Calculated properties

We ran MACE-MPA-0 (machine-learned potential) on Ga2PdLaSi (I4mm, #107) and found that its elastic constant C44 is 45.92 GPa, its Poisson's ratio (Hill average) is 0.308, its longitudinal speed of sound in a polycrystal is 4.272 km/s, its transverse speed of sound in a polycrystal is 2.251 km/s and its elastic Debye temperature is 277.3 K.
We ran MACE-MPA-0 (machine-learned potential) on InZrY2O (P4/mmm, #123) and found that its shear modulus (Hill average) is 47.97 GPa, its Young's modulus (Hill average) is 120.8 GPa, its elastic constant C11 is 139.3 GPa, its elastic constant C12 is 37.23 GPa, its elastic constant C13 is 62.59 GPa and its elastic constant C33 is 154.4 GPa.
We ran vdW-DF2 on IrTi2Si2 (Immm, #71) and found that its volume is 15.7 Å³/atom.
We ran HISS on GaAlCuS3Br (Cm, #8) (under +4.5% shear between [001] and [010]) and found that its calculated smallest direct gap is 3.036 eV.
We ran HSE06 on NiCuBa2O4 (C2/m, #12) (under biaxial strain of -1% in the (001) plane) and found that its largest spin moment on one atom is 0.651 μB, its energy relative to the unstrained cell is 1.977 meV/atom and its mean in-plane stress, positive in tension is -2.023 GPa.
We ran HSE06 on Ru2MoHf3 (P4/mmm, #123) and found that its shear modulus (Hill average) is 86.14 GPa, its Young's modulus (Hill average) is 225.3 GPa, its elastic constant C11 is 317.5 GPa, its elastic constant C12 is 164.6 GPa, its elastic constant C13 is 112.4 GPa and its elastic constant C33 is 347.2 GPa.
When SnLiCsBr4Cl2 (C2, #5) is calculated with PBEsol, the volume is 34.8 Å³/atom.
We ran r2SCAN on AgTaCl6 (R-3) (at 1 GPa) and found that its volume is 24.0 Å³/atom.
When ZnP (P-1, #2) is calculated with r2SCAN, the lattice constant a is 4.018 Å, the lattice constant b is 4.029 Å, the lattice constant c is 5.528 Å, the density is 4.390 g/cm³ and the mean distance to the nearest neighbour is 2.293 Å.
When PbNi2Pt (I-4m2, #119) (in the unit cell of PtNi2Ga) is calculated with PBEsol, the lowest optical phonon at the zone centre (negative if imaginary) is 185.1 cm⁻¹.
When IrMoSi (Imma, #74) is calculated with PBEsol, the formation energy is -0.35 eV/atom.
We ran PBEsol on Cs3BrCl2 (Cmcm) and found that its static dielectric constant is 6.2.